Calculated properties

r²SCAN predicts that rhombohedral Hf2 Ir3 Si1 in R$\bar{3}$m, rhombohedral has a DOS at E$_{F}$ with SOC of 0.47 per eV per atom and an atomisation energy per atom including spin-orbit effects of 6.96 eV/atom.
r²SCAN predicts that tetragonal Ce1 O8 Pb1 V2 in I$\bar{4}$m2, tetragonal has a shear modulus G of 34.1 GPa, a Young's modulus of elasticity of 93.0 GPa, a ν of 0.36, a density of 5.48 g/cm3, a bulk modulus of 108 GPa and a universal anisotropy index A^U of 5.0.
r2SCAN+rVV10 gives C9H14Br2O2 in P-1 a cell volume per atom of 10 Å3/atom.
r²SCAN gives rhombohedral Ge2 Rh3 Zn2 in R$\bar{3}$m, rhombohedral a V$_{zz}$(Zn) of -3.83 ×10²¹ V/m², an asymmetry parameter of the electric field gradient at Zn of 0.00, a Zn quadrupolar coupling constant C$_{Q}$ (absolute value) of 11.3 MHz, a highest nuclear quadrupole resonance frequency of zinc of 3.39 MHz, a V$_{zz}$(Ge) of 11.2 ×10²¹ V/m² and an asymmetry parameter of the electric field gradient at Ge of 0.00.
r2SCAN + spin-orbit coupling gives triclinic Br1 Cl4 Li1 in P$\bar{1}$, triclinic a r2SCAN E$_{g}$ w/ SOC of 2.28 eV.
r²SCAN gives Sr3Au2 in R-3 a 4d-projected local density of states at the Fermi level per eV per strontium atom of 0.54 and a 5d-projected local density of states at the Fermi level per eV per gold atom of 0.034.
r2SCAN+rVV10 predicts that orthorhombic Ga1 Sb1 Sr1 in Pnma, orthorhombic has a bulk resistivity times mean free path along the axis where the product is largest of 564 ×10⁻¹⁶ Ω m².
r²SCAN gives NaSbP2S6 in P21 a bulk-to-shear modulus ratio of 1.70, a longitudinal sound velocity of 3.25 km s⁻¹, a S-wave velocity V$_{S}$ of 1.87 km s⁻¹, a Debye-averaged speed of sound of 2.07 km s⁻¹, a Debye characteristic temperature of 215 K and a minimum lattice thermal conductivity κ$_{min}$ of 0.47 W/mK.